Simulation summary

Within DFT (PBEsol), Co2FeNiS6 in No. 146 (+0.75% uniaxial strain along [0001]) is found to have a N(E) within ~0.2 eV of E_F of 0.440 states/eV per atom, a strain energy of 0.225 meV atom⁻¹ and a uniaxial normal stress (compression negative) of 0.871 GPa.

Within DFT-LDA, V6Zn2N in P4/mmm (remark: doubtful: it includes the strain energy of another functional's geometry) is found to have a formation energy per atom of -0.50 eV/atom.

CuAgAl2S2Te2 in No. 1 (P1 order with 67% unlike pairs) was studied in DFT (PBEsol), where its volume per atom equals 23.4 Å3/atom.

Ag4TeS5 in No. 87 (at 2.5 GPa) was studied in DFT (PBEsol), where its computed energy gap equals 0.00 eV.

Within DFT (PBEsol), CoAg2PdIn2 in No. 156 is found to have a N(E) within ~0.2 eV of E_F of 0.629 states/eV per atom, a spin polarisation of the electronic states near the Fermi level of -36.51 % and a maximum atom-resolved spin moment of 1.087 Bohr magnetons.

Within SevenNet-0 (machine-learned potential), CdIrF6 in No. 148 (on the lattice of HgIrF6) is found to have an elastic stiffness coefficient c44 of 20.20 GPa, a Voigt-Reuss-Hill Poisson ratio ν_VRH of 0.164, an aggregate compressional wave velocity V_P of 2.157 km s⁻¹, a transverse acoustic velocity v_T in polycrystalline form of 1.367 km s⁻¹ and a Debye characteristic temperature from elastic data of 180.6 K.

Within rigid-ion Morse (force field), NiTiO3 in No. 148 (R-3 order with 62% unlike pairs) (remark: not the ground state) is found to have a volume per atom of 10.6 Å3/atom.

Within PET-OMat-S (machine-learned potential), Li14P2N6O3 in No. 147 (-2.4% biaxial strain in the (0001) plane) is found to have a strain energy of 6.390 meV atom⁻¹ and an average in-plane stress (tensile positive) of -4.840 GPa.

Within DFT (PBEsol), PbS in No. 221 (at 3 GPa) is found to have a N(E) within ~0.2 eV of E_F of 0.367 states/eV per atom and a Fermi velocity averaged over the Fermi surface of 5.574 10⁵ m/s.

In the lab, unstrained Sn (I41/amd) shows a band gap of 0 eV (a metal, no gap). beta-Sn in I41/amd (+4.5% shear strain between [110] and [001]) was studied in DFT-LDA, where its computed energy gap equals 0.00 eV.

Within r2SCAN meta-GGA, CsYHgSe3 in No. 63 (+1.5% uniaxial strain along [010], other dimensions held) is found to have a harmonic average of the effective mass of holes over crystal directions of 0.493 m_e, a strain energy of 0.630 meV atom⁻¹ and a uniaxial normal stress (compression negative) of 0.477 GPa.

Within SevenNet-0 (machine-learned potential), Nb8Ag in I4/mmm is found to have an elastic stiffness coefficient c44 of 10.55 GPa, a Voigt-Reuss-Hill Poisson ratio ν_VRH of 0.466, an aggregate compressional wave velocity V_P of 4.497 km s⁻¹, a transverse acoustic velocity v_T in polycrystalline form of 1.136 km s⁻¹ and a Debye characteristic temperature from elastic data of 146.2 K.

Within HSE06 hybrid DFT, PbCdSTe in No. 160 (+3% biaxial strain in the (0001) plane, other dimensions held) is found to have a computed energy gap of 0.75 eV.

VW3S4Te4 in No. 6 was studied in rev-vdW-DF2, where its formation energy per atom equals -0.50 eV/atom.

Ba2ScFeO6 in No. 123 (spins up-up-down) was studied in DFT (PBEsol), where its maximum atom-resolved spin moment equals 2.447 Bohr magnetons, its N(E) within ~0.4 eV of E_F equals 0.428 states/eV per atom and its spin polarisation of the electronic states near the Fermi level equals -2.50 %.

Within r2SCAN meta-GGA, WPd4 in No. 166 is found to have a K_0 of 209 GPa.